Q: What does PBE0-D3(BJ) give for the gas-phase reaction MgCp(SMe) → MgCp + SMe?
A: The Mg-S distance to the leaving ligand in the reactant is 2.292 Å, the total Wiberg-Mayer bond order to the leaving ligand is 0.54, the relaxed force constant of the bond that breaks is 159 N/m, the Bader charge on the leaving ligand in the reactant is -0.81 e and the electronic dissociation energy to unrelaxed fragments is 319 kJ/mol.

Task: estimate the PBE0-D3(BJ) result for the gas-phase reaction MgCl(SMe) → MgCl + SMe.
Answer: Mg-S distance to the leaving ligand in the reactant 2.275 Å, total Wiberg-Mayer bond order to the leaving ligand 0.51, relaxed force constant of the bond that breaks 170 N/m, Bader charge on the leaving ligand in the reactant -0.78 e and electronic dissociation energy to unrelaxed fragments 306 kJ/mol

Task: estimate the PBE0-D3(BJ) result for the gas-phase reaction Mg(acac)2(SMe2) → Mg(acac)2 + Me2S (acac: acetylacetonato).
Answer: Mg-S distance to the leaving ligand in the reactant 2.684 Å, total Wiberg-Mayer bond order to the leaving ligand 0.12, relaxed force constant of the bond that breaks 31 N/m, Bader charge on the leaving ligand in the reactant 0.02 e and electronic dissociation energy to unrelaxed fragments 72 kJ/mol